Relaxed structures from a DFT study of SiHCl3 adsorbed on Si-terminated C54-TiSi2(111) precovered with 10.3 Cl per nm²

They can include metastable forms and reference structures, such as a clean host or a free molecule. Learned potentials proposed many of the starting structures, and made any amorphous part.

A slab (Cl17HSi49Ti24), relaxed in rev-vdW-DF2 with the first 30 atoms held:
91
Lattice="11.8869 0 0 -3.2621 11.4608 0 0 0 27.5" pbc="T T F"
Si 0.07 2.651 6
Si 6.014 2.651 6
Si 2.945 6.471 6
Si 8.889 6.471 6
Si -0.123 10.292 6
Si 5.82 10.292 6
Si 3.042 1.896 6.934
Si 8.986 1.896 6.934
Si -0.026 5.716 6.934
Si 5.917 5.716 6.934
Si 2.849 9.536 6.934
Si 8.792 9.536 6.934
Ti 5.072 0.384 7.256
Ti 11.016 0.384 7.256
Ti 2.004 4.204 7.256
Ti 7.947 4.204 7.256
Ti -1.065 8.024 7.256
Ti 4.879 8.024 7.256
Ti -0.968 3.448 8.19
Ti 4.975 3.448 8.19
Ti 1.907 7.269 8.19
Ti 7.85 7.269 8.19
Ti -1.162 11.089 8.19
Ti 4.782 11.089 8.19
Si 1.062 1.936 8.512
Si 7.005 1.936 8.512
Si 3.937 5.757 8.512
Si 9.88 5.757 8.512
Si 0.868 9.577 8.512
Si 6.812 9.577 8.512
Si 3.939 1.236 9.445
Si 9.943 1.187 9.429
Si 0.963 5.018 9.407
Si 6.893 5.011 9.438
Si -2.134 8.83 9.422
Si 3.799 8.834 9.433
Si 8.908 3.438 9.715
Si 2.929 3.495 9.702
Si -0.158 7.249 9.652
Si 5.771 7.275 9.719
Si 2.649 11.147 9.662
Si 8.636 11.09 9.683
Si -0.015 2.669 10.559
Si 8.848 6.487 10.645
Si -0.273 10.311 10.552
Si 5.998 2.74 10.685
Si 5.787 10.336 10.711
Si 2.912 6.576 10.823
Ti -1.023 4.977 10.977
Ti 4.852 4.998 11.035
Ti 7.716 8.721 10.952
Ti 1.746 8.836 11.013
Ti 7.978 1.183 11.099
Ti 2.002 1.138 11.211
Ti 10.942 0.368 11.945
Ti 1.848 4.177 11.909
Ti 7.968 4.155 11.933
Si 6.833 6.331 11.945
Ti -1.202 7.967 11.875
Si 3.641 10.334 11.866
Ti 4.842 0.336 12.031
Si 3.982 2.76 12.022
Ti 4.848 8.088 12.008
Si 0.827 6.531 12.063
Si -2.315 10.187 12.082
Si 10.066 2.745 12.231
Si 0.442 2.385 13.113
Si 6.76 1.77 13.15
Si 0.377 9.476 13.151
Si 9.673 5.479 13.298
Cl 6.96 8.062 13.325
Si 4.264 5.127 13.4
Cl 2.87 0.283 13.498
Si 8.962 0.577 13.495
Cl 1.442 5.529 13.983
Cl 8.511 10.702 14.048
Cl 4.71 10.006 14.057
Cl -2.07 7.511 14.152
Cl 7.129 3.56 14.261
Cl 4.125 7.086 14.338
Cl 5.696 0.641 14.63
Cl 10.289 4.613 15.116
Cl 0.922 9.152 15.145
Cl 0.81 2.254 15.187
Cl 4.083 3.994 15.152
Cl 9.199 1.161 15.482
H 7.252 6.221 15.735
Cl 6.858 8.859 16.859
Si 7.146 6.842 17.073
Cl 5.558 6.029 18.063
Cl 8.868 6.514 18.114

A slab (Cl17HSi49Ti24), relaxed in rev-vdW-DF2 with the first 30 atoms held:
91
Lattice="11.8869 0 0 -3.2621 11.4608 0 0 0 27.5" pbc="T T F"
Si 0.07 2.651 6
Si 6.014 2.651 6
Si 2.945 6.471 6
Si 8.889 6.471 6
Si -0.123 10.292 6
Si 5.82 10.292 6
Si 3.042 1.896 6.934
Si 8.986 1.896 6.934
Si -0.026 5.716 6.934
Si 5.917 5.716 6.934
Si 2.849 9.536 6.934
Si 8.792 9.536 6.934
Ti 5.072 0.384 7.256
Ti 11.016 0.384 7.256
Ti 2.004 4.204 7.256
Ti 7.947 4.204 7.256
Ti -1.065 8.024 7.256
Ti 4.879 8.024 7.256
Ti -0.968 3.448 8.19
Ti 4.975 3.448 8.19
Ti 1.907 7.269 8.19
Ti 7.85 7.269 8.19
Ti -1.162 11.089 8.19
Ti 4.782 11.089 8.19
Si 1.062 1.936 8.512
Si 7.005 1.936 8.512
Si 3.937 5.757 8.512
Si 9.88 5.757 8.512
Si 0.868 9.577 8.512
Si 6.812 9.577 8.512
Si 3.939 1.236 9.445
Si 9.943 1.187 9.429
Si 0.963 5.018 9.407
Si 6.893 5.011 9.438
Si -2.134 8.83 9.422
Si 3.799 8.835 9.432
Si 8.908 3.438 9.715
Si 2.929 3.495 9.703
Si -0.158 7.249 9.652
Si 5.771 7.275 9.719
Si 2.649 11.147 9.662
Si 8.636 11.09 9.683
Si -0.015 2.669 10.559
Si 8.847 6.487 10.645
Si -0.273 10.311 10.553
Si 5.998 2.74 10.685
Si 5.786 10.336 10.711
Si 2.911 6.576 10.823
Ti -1.023 4.977 10.977
Ti 4.852 4.998 11.035
Ti 7.715 8.721 10.952
Ti 1.746 8.836 11.013
Ti 7.978 1.183 11.099
Ti 2.002 1.139 11.211
Ti 10.942 0.368 11.945
Ti 1.848 4.177 11.909
Ti 7.968 4.155 11.933
Si 6.833 6.331 11.945
Ti -1.202 7.967 11.875
Si 3.641 10.334 11.867
Ti 4.842 0.337 12.031
Si 3.981 2.761 12.022
Ti 4.847 8.088 12.007
Si 0.827 6.531 12.063
Si -2.316 10.187 12.081
Si 10.066 2.745 12.231
Si 0.441 2.385 13.113
Si 6.76 1.77 13.15
Si 0.377 9.476 13.151
Si 9.672 5.48 13.298
Cl 6.958 8.063 13.325
Si 4.264 5.127 13.4
Cl 2.869 0.283 13.498
Si 8.962 0.577 13.495
Cl 1.442 5.527 13.983
Cl 8.51 10.702 14.048
Cl 4.708 10.007 14.057
Cl -2.072 7.512 14.152
Cl 7.13 3.56 14.261
Cl 4.121 7.087 14.336
Cl 5.696 0.641 14.631
Cl 10.288 4.615 15.117
Cl 0.923 9.152 15.145
Cl 0.809 2.255 15.187
Cl 4.084 3.995 15.152
Cl 9.199 1.161 15.482
H 7.206 6.223 15.737
Cl 6.84 8.866 16.86
Si 7.104 6.846 17.074
Cl 5.502 6.054 18.061
Cl 8.817 6.496 18.121

A slab (Cl17HSi49Ti24), relaxed in rev-vdW-DF2 with the first 30 atoms held:
91
Lattice="11.8869 0 0 -3.2621 11.4608 0 0 0 27.5" pbc="T T F"
Si 0.07 2.651 6
Si 6.014 2.651 6
Si 2.945 6.471 6
Si 8.889 6.471 6
Si -0.123 10.292 6
Si 5.82 10.292 6
Si 3.042 1.896 6.934
Si 8.986 1.896 6.934
Si -0.026 5.716 6.934
Si 5.917 5.716 6.934
Si 2.849 9.536 6.934
Si 8.792 9.536 6.934
Ti 5.072 0.384 7.256
Ti 11.016 0.384 7.256
Ti 2.004 4.204 7.256
Ti 7.947 4.204 7.256
Ti -1.065 8.024 7.256
Ti 4.879 8.024 7.256
Ti -0.968 3.448 8.19
Ti 4.975 3.448 8.19
Ti 1.907 7.269 8.19
Ti 7.85 7.269 8.19
Ti -1.162 11.089 8.19
Ti 4.782 11.089 8.19
Si 1.062 1.936 8.512
Si 7.005 1.936 8.512
Si 3.937 5.757 8.512
Si 9.88 5.757 8.512
Si 0.868 9.577 8.512
Si 6.812 9.577 8.512
Si 3.939 1.236 9.445
Si 9.943 1.187 9.429
Si 0.964 5.017 9.407
Si 6.893 5.011 9.438
Si -2.134 8.83 9.422
Si 3.799 8.835 9.433
Si 8.908 3.438 9.714
Si 2.93 3.495 9.703
Si -0.158 7.249 9.652
Si 5.771 7.275 9.719
Si 2.649 11.147 9.662
Si 8.636 11.09 9.683
Si -0.015 2.669 10.559
Si 8.848 6.487 10.645
Si -0.273 10.311 10.552
Si 5.997 2.74 10.685
Si 5.787 10.336 10.711
Si 2.912 6.576 10.823
Ti -1.023 4.977 10.977
Ti 4.852 4.998 11.035
Ti 7.716 8.721 10.952
Ti 1.746 8.836 11.013
Ti 7.978 1.183 11.098
Ti 2.002 1.138 11.211
Ti 10.942 0.368 11.945
Ti 1.848 4.177 11.909
Ti 7.968 4.155 11.933
Si 6.833 6.331 11.945
Ti -1.201 7.967 11.875
Si 3.641 10.334 11.866
Ti 4.842 0.337 12.03
Si 3.981 2.761 12.023
Ti 4.848 8.088 12.008
Si 0.827 6.531 12.063
Si -2.315 10.187 12.082
Si 10.066 2.745 12.23
Si 0.442 2.384 13.113
Si 6.76 1.77 13.151
Si 0.377 9.476 13.151
Si 9.673 5.479 13.297
Cl 6.96 8.063 13.325
Si 4.266 5.128 13.401
Cl 2.87 0.283 13.498
Si 8.963 0.578 13.495
Cl 1.443 5.528 13.983
Cl 8.511 10.701 14.049
Cl 4.708 10.006 14.056
Cl -2.07 7.511 14.151
Cl 7.131 3.56 14.261
Cl 4.124 7.087 14.339
Cl 5.696 0.641 14.63
Cl 10.29 4.613 15.116
Cl 0.923 9.152 15.145
Cl 0.811 2.255 15.187
Cl 4.086 3.996 15.154
Cl 9.199 1.16 15.483
H 7.27 6.236 15.734
Cl 6.812 8.861 16.863
Si 7.165 6.855 17.073
Cl 5.615 5.994 18.085
Cl 8.91 6.581 18.091

A slab (Cl17HSi49Ti24), relaxed in rev-vdW-DF2 with the first 30 atoms held:
91
Lattice="11.8869 0 0 -3.2621 11.4608 0 0 0 27.5" pbc="T T F"
Si 0.07 2.651 6
Si 6.014 2.651 6
Si 2.945 6.471 6
Si 8.889 6.471 6
Si -0.123 10.292 6
Si 5.82 10.292 6
Si 3.042 1.896 6.934
Si 8.986 1.896 6.934
Si -0.026 5.716 6.934
Si 5.917 5.716 6.934
Si 2.849 9.536 6.934
Si 8.792 9.536 6.934
Ti 5.072 0.384 7.256
Ti 11.016 0.384 7.256
Ti 2.004 4.204 7.256
Ti 7.947 4.204 7.256
Ti -1.065 8.024 7.256
Ti 4.879 8.024 7.256
Ti -0.968 3.448 8.19
Ti 4.975 3.448 8.19
Ti 1.907 7.269 8.19
Ti 7.85 7.269 8.19
Ti -1.162 11.089 8.19
Ti 4.782 11.089 8.19
Si 1.062 1.936 8.512
Si 7.005 1.936 8.512
Si 3.937 5.757 8.512
Si 9.88 5.757 8.512
Si 0.868 9.577 8.512
Si 6.812 9.577 8.512
Si 3.939 1.236 9.445
Si 9.943 1.187 9.429
Si 0.963 5.018 9.407
Si 6.893 5.011 9.438
Si -2.134 8.83 9.422
Si 3.799 8.835 9.433
Si 8.908 3.438 9.714
Si 2.93 3.495 9.703
Si -0.158 7.249 9.652
Si 5.771 7.275 9.719
Si 2.649 11.147 9.662
Si 8.636 11.09 9.683
Si -0.015 2.669 10.559
Si 8.847 6.487 10.645
Si -0.273 10.311 10.553
Si 5.997 2.74 10.685
Si 5.786 10.336 10.711
Si 2.911 6.576 10.823
Ti -1.023 4.977 10.977
Ti 4.852 4.998 11.035
Ti 7.715 8.721 10.952
Ti 1.746 8.836 11.013
Ti 7.978 1.183 11.099
Ti 2.002 1.139 11.211
Ti 10.942 0.368 11.945
Ti 1.848 4.177 11.909
Ti 7.968 4.155 11.933
Si 6.833 6.331 11.945
Ti -1.202 7.967 11.876
Si 3.641 10.334 11.866
Ti 4.842 0.337 12.031
Si 3.982 2.761 12.023
Ti 4.847 8.088 12.007
Si 0.827 6.531 12.063
Si -2.316 10.187 12.081
Si 10.066 2.745 12.231
Si 0.441 2.385 13.113
Si 6.759 1.77 13.15
Si 0.376 9.476 13.152
Si 9.672 5.479 13.298
Cl 6.959 8.063 13.325
Si 4.264 5.128 13.4
Cl 2.87 0.283 13.498
Si 8.962 0.577 13.495
Cl 1.442 5.528 13.983
Cl 8.51 10.702 14.048
Cl 4.71 10.007 14.058
Cl -2.072 7.511 14.152
Cl 7.129 3.56 14.26
Cl 4.122 7.088 14.336
Cl 5.696 0.64 14.631
Cl 10.288 4.614 15.117
Cl 0.923 9.152 15.145
Cl 0.809 2.255 15.187
Cl 4.084 3.995 15.153
Cl 9.199 1.162 15.482
H 7.206 6.22 15.739
Cl 6.857 8.867 16.856
Si 7.103 6.846 17.075
Cl 5.491 6.068 18.057
Cl 8.81 6.483 18.129

A slab (Cl17HSi49Ti24), relaxed in rev-vdW-DF2 with the first 30 atoms held:
91
Lattice="11.8869 0 0 -3.2621 11.4608 0 0 0 27.5" pbc="T T F"
Si 0.07 2.651 6
Si 6.014 2.651 6
Si 2.945 6.471 6
Si 8.889 6.471 6
Si -0.123 10.292 6
Si 5.82 10.292 6
Si 3.042 1.896 6.934
Si 8.986 1.896 6.934
Si -0.026 5.716 6.934
Si 5.917 5.716 6.934
Si 2.849 9.536 6.934
Si 8.792 9.536 6.934
Ti 5.072 0.384 7.256
Ti 11.016 0.384 7.256
Ti 2.004 4.204 7.256
Ti 7.947 4.204 7.256
Ti -1.065 8.024 7.256
Ti 4.879 8.024 7.256
Ti -0.968 3.448 8.19
Ti 4.975 3.448 8.19
Ti 1.907 7.269 8.19
Ti 7.85 7.269 8.19
Ti -1.162 11.089 8.19
Ti 4.782 11.089 8.19
Si 1.062 1.936 8.512
Si 7.005 1.936 8.512
Si 3.937 5.757 8.512
Si 9.88 5.757 8.512
Si 0.868 9.577 8.512
Si 6.812 9.577 8.512
Si 3.939 1.237 9.445
Si 9.945 1.187 9.427
Si 0.964 5.017 9.407
Si 6.894 5.011 9.439
Si -2.136 8.83 9.423
Si 3.798 8.832 9.433
Si 8.908 3.437 9.712
Si 2.931 3.496 9.704
Si -0.159 7.248 9.651
Si 5.772 7.275 9.721
Si 2.646 11.148 9.658
Si 8.637 11.09 9.684
Si -0.015 2.669 10.559
Si 8.847 6.486 10.646
Si -0.274 10.311 10.552
Si 5.996 2.739 10.686
Si 5.795 10.334 10.713
Si 2.912 6.575 10.824
Ti -1.024 4.975 10.975
Ti 4.853 4.999 11.036
Ti 7.717 8.719 10.96
Ti 1.743 8.835 11.014
Ti 7.983 1.18 11.091
Ti 2.001 1.138 11.211
Si 3.643 10.333 11.846
Ti 10.943 0.367 11.946
Ti 1.847 4.176 11.909
Ti 7.971 4.155 11.929
Si 6.833 6.329 11.95
Ti -1.201 7.968 11.873
Ti 4.843 0.338 12.028
Si 3.979 2.763 12.024
Ti 4.849 8.088 12.01
Si 0.825 6.528 12.061
Si -2.315 10.187 12.085
Si 10.066 2.744 12.229
Si 6.775 1.779 13.132
Si 0.44 2.383 13.113
Si 0.374 9.482 13.151
Si 9.672 5.476 13.3
Cl 6.953 8.042 13.35
Si 4.257 5.139 13.4
Cl 2.865 0.286 13.497
Si 8.959 0.566 13.496
Cl 1.43 5.52 13.983
Cl -2.063 7.507 14.145
Cl 4.733 10.016 14.079
Cl 8.507 10.701 14.054
Cl 7.122 3.559 14.259
Cl 4.089 7.104 14.321
Cl 5.691 0.626 14.579
Cl 10.277 4.614 15.124
Cl 0.921 9.166 15.144
Cl 0.811 2.259 15.186
Cl 4.086 4.019 15.166
Cl 9.195 1.183 15.475
H 6.265 2.157 17.334
Cl 3.607 1.023 17.526
Cl 3.198 10.788 17.911
Si 5.554 1.147 18.144
Cl 5.612 1.688 20.112

A slab (Cl17HSi49Ti24), relaxed in rev-vdW-DF2 with the first 30 atoms held:
91
Lattice="11.8869 0 0 -3.2621 11.4608 0 0 0 27.5" pbc="T T F"
Si 0.07 2.651 6
Si 6.014 2.651 6
Si 2.945 6.471 6
Si 8.889 6.471 6
Si -0.123 10.292 6
Si 5.82 10.292 6
Si 3.042 1.896 6.934
Si 8.986 1.896 6.934
Si -0.026 5.716 6.934
Si 5.917 5.716 6.934
Si 2.849 9.536 6.934
Si 8.792 9.536 6.934
Ti 5.072 0.384 7.256
Ti 11.016 0.384 7.256
Ti 2.004 4.204 7.256
Ti 7.947 4.204 7.256
Ti -1.065 8.024 7.256
Ti 4.879 8.024 7.256
Ti -0.968 3.448 8.19
Ti 4.975 3.448 8.19
Ti 1.907 7.269 8.19
Ti 7.85 7.269 8.19
Ti -1.162 11.089 8.19
Ti 4.782 11.089 8.19
Si 1.062 1.936 8.512
Si 7.005 1.936 8.512
Si 3.937 5.757 8.512
Si 9.88 5.757 8.512
Si 0.868 9.577 8.512
Si 6.812 9.577 8.512
Si 4.01 1.205 9.414
Si -2.17 8.876 9.436
Si 3.806 8.86 9.386
Si 9.936 1.219 9.453
Si 0.887 5.046 9.463
Si 6.846 5.045 9.459
Si 2.89 3.468 9.696
Si 8.823 3.487 9.687
Si -0.192 7.332 9.684
Si 5.788 7.314 9.722
Si 2.715 11.104 9.687
Si 8.678 11.139 9.681
Si 2.92 6.535 10.52
Si 5.749 10.318 10.534
Si -0.026 2.685 10.643
Si 5.919 2.672 10.605
Si 8.788 6.521 10.589
Si -0.136 10.332 10.771
Ti 2.035 1.223 11.011
Ti 1.883 8.797 10.988
Ti 7.905 1.065 11.134
Ti 4.861 4.97 11.152
Ti 7.794 8.856 11.218
Ti -1.041 5.05 11.25
Ti 5.007 0.368 11.913
Ti 10.94 0.397 11.897
Ti 1.795 4.203 11.949
Ti 7.843 4.239 11.921
Ti -1.175 8.013 11.954
Ti 4.809 7.952 11.994
Si 9.758 2.641 12.051
Si 3.913 2.691 12.121
Si 0.967 6.658 12.089
Si 3.759 10.196 12.07
Si -2.11 10.453 12.084
Si 6.772 6.445 12.247
Si 3.146 6.259 13.09
Si 5.934 10.32 13.051
Si 9.218 5.933 13.325
Cl 6.687 1.369 13.445
Si 5.739 3.514 13.422
Cl -0.045 4.284 13.473
Cl 8.739 8.188 13.485
Si 1.654 1.55 13.554
Cl 0.126 7.677 14.021
Cl 8.92 3.186 14.075
Cl 5.887 7.227 14.2
Si -1.069 10.826 14.19
Cl 1.082 10.843 14.193
Cl 11.474 1.089 14.262
Cl 2.334 2.858 15.07
Cl 2.96 6.206 15.197
Cl 5.839 10.438 15.159
Cl 9.482 5.936 15.412
Cl 5.655 3.819 15.459
Cl -1.571 10.05 16.035
Cl 2.762 9.656 17.154
Cl 7.491 1.192 17.464
Cl 4.183 0.933 17.696
Si 5.958 0.003 18.108
H 2.815 11.253 19.563

A slab (Cl14Si48Ti24), relaxed in rev-vdW-DF2 with the first 30 atoms held:
86
Lattice="11.8869 0 0 -3.2621 11.4608 0 0 0 27.5" pbc="T T F"
Si 0.07 2.651 6
Si 6.014 2.651 6
Si 2.945 6.471 6
Si 8.889 6.471 6
Si -0.123 10.292 6
Si 5.82 10.292 6
Si 3.042 1.896 6.934
Si 8.986 1.896 6.934
Si -0.026 5.716 6.934
Si 5.917 5.716 6.934
Si 2.849 9.536 6.934
Si 8.792 9.536 6.934
Ti 5.072 0.384 7.256
Ti 11.016 0.384 7.256
Ti 2.004 4.204 7.256
Ti 7.947 4.204 7.256
Ti -1.065 8.024 7.256
Ti 4.879 8.024 7.256
Ti -0.968 3.448 8.19
Ti 4.975 3.448 8.19
Ti 1.907 7.269 8.19
Ti 7.85 7.269 8.19
Ti -1.162 11.089 8.19
Ti 4.782 11.089 8.19
Si 1.062 1.936 8.512
Si 7.005 1.936 8.512
Si 3.937 5.757 8.512
Si 9.88 5.757 8.512
Si 0.868 9.577 8.512
Si 6.812 9.577 8.512
Si 3.94 1.236 9.445
Si 9.942 1.187 9.429
Si 0.964 5.017 9.407
Si 6.893 5.011 9.438
Si -2.135 8.83 9.423
Si 3.799 8.834 9.434
Si 8.908 3.437 9.712
Si 2.932 3.494 9.705
Si -0.159 7.248 9.651
Si 5.772 7.274 9.719
Si 2.648 11.148 9.662
Si 8.636 11.091 9.683
Si -0.015 2.67 10.559
Si 8.847 6.487 10.645
Si -0.273 10.311 10.552
Si 5.995 2.74 10.685
Si 5.79 10.334 10.713
Si 2.91 6.575 10.82
Ti -1.024 4.976 10.974
Ti 4.852 5 11.034
Ti 7.716 8.72 10.958
Ti 1.744 8.835 11.016
Ti 7.979 1.183 11.101
Ti 2.002 1.14 11.211
Ti 10.941 0.368 11.945
Ti 1.848 4.176 11.909
Ti 7.97 4.155 11.929
Si 6.833 6.33 11.947
Ti -1.202 7.969 11.873
Si 3.641 10.335 11.857
Ti 4.842 0.339 12.031
Si 3.984 2.766 12.032
Ti 4.846 8.088 12.004
Si 0.824 6.528 12.06
Si -2.316 10.188 12.083
Si 10.067 2.746 12.228
Si 0.44 2.383 13.112
Si 0.372 9.482 13.15
Si 6.758 1.776 13.15
Si 9.672 5.479 13.298
Cl 6.948 8.042 13.348
Si 4.252 5.148 13.396
Cl 2.869 0.285 13.498
Si 8.957 0.577 13.498
Cl 1.428 5.517 13.982
Cl -2.069 7.51 14.144
Cl 4.74 10.026 14.085
Cl 8.504 10.702 14.052
Cl 7.124 3.57 14.252
Cl 4.074 7.119 14.307
Cl 5.697 0.644 14.631
Cl 10.282 4.62 15.122
Cl 0.917 9.159 15.144
Cl 0.816 2.26 15.184
Cl 4.097 4.046 15.17
Cl 9.208 1.197 15.471
